DFT results

When the band of the bend of OH bonded to Si (mixed with the Si-O stretch of OH bonded to Si; motion of the slab's own bonds; one mode per cell) at the reacting site after the step O-Hf(C5H5)(NMe2)2* → O-HfH(C5H5)(NMe2)* + MeN=CH2 (earlier: HfCp(NMe2)3 binds at O-H and loses NMe2 as HNMe2) on OH-terminated α-cristobalite SiO2(101) with 4.9 single Si-OH groups per nm² (1.6 nm² cell) is calculated with rev-vdW-DF2 (remark: such values missed their lab check in r2SCAN+rVV10; the product may have lower forms), the harmonic frequency is 981 cm⁻¹.

We ran r²SCAN+rVV10 on the band of the bend of GeH bonded to three Ge (2 modes per cell) at the reacting site after the step AsH3(g) → AsH2* + H* (at the two atoms of one dimer (bare Ge and bare Ge)) on clean Si(001)-2×1, with its top two layers of Ge (2.4 nm² cell) (remark: the product may have lower forms) and found that its intensity-weighted harmonic frequency ΣI_iω_i/ΣI_i is 558 cm⁻¹ and its harmonic freq. (deuterated, H → D) is 398 cm⁻¹.